DFT results

c-Zr3N4 [I-43d], (100) surface; DFT-r2SCAN (remark: may be polar); surface energy γ 2.00 J/m^2
(3 1 -1)-oriented La2TiVO6 surface [C2/m, no. 12]; DFT-r2SCAN; surface energy γ 1.27 J/m^2
(0 1 0)-oriented Mn2Ir surface [Cmcm, no. 63]; DFT-r2SCAN; surface energy γ 2.32 J/m^2
(1 0 0)-oriented CaY2O4 surface [Fd-3m, no. 227]; DFT-r2SCAN; surface energy γ 1.08 J/m^2
Cs8CrO5(N3)3F [P1], (100) surface, no spin; r2SCAN+rVV10; surface energy γ 0.24 J/m^2
Sc3ZrO [Cm], (42-1) surface; DFT-r2SCAN; surface energy γ 1.48 J/m^2
(3 1 1)-oriented Hg2SiSF6 surface [Fd-3m, no. 227]; DFT-r2SCAN (remark: perhaps lowered by a distortion); surface energy γ 0.27 J/m^2
Fr2Nd2MgCdPo6 [Amm2], (001) surface; r2SCAN+rVV10; surface energy γ 0.37 J/m^2
Ba3SrTa2Mo2O12 [Pn-3m], (210) surface; DFT-r2SCAN (remark: may be polar); surface energy γ 1.58 J/m^2
(2 0 1)-oriented ferrous oxide surface [P4_2/mmc, no. 131]; DFT-r2SCAN; surface energy γ 0.59 J/m^2
(0 0 1)-oriented Mn11Pd21 surface [P4/mmm, no. 123]; DFT-r2SCAN; surface energy γ 1.70 J/m^2
(0 1 0)-oriented Y3CuTe5 surface [Cm, no. 8]; DFT-r2SCAN; surface energy γ 0.61 J/m^2
Li3MgFe4As4 [Pmm2], (001) surface; DFT-r2SCAN; surface energy γ 0.51 J/m^2
(3 3 1)-oriented SrTa2H6 surface [Fd-3m, no. 227]; DFT-r2SCAN (remark: perhaps lowered by a distortion); surface energy γ 1.07 J/m^2
(10-11)-oriented FeIr2B surface [P6_3/mmc, no. 194]; DFT-r2SCAN; surface energy γ 2.24 J/m^2
K8Pb2O7(O2) [P1, no. 1], (1 0 -1) facet; DFT-r2SCAN; surface energy γ 0.37 J/m^2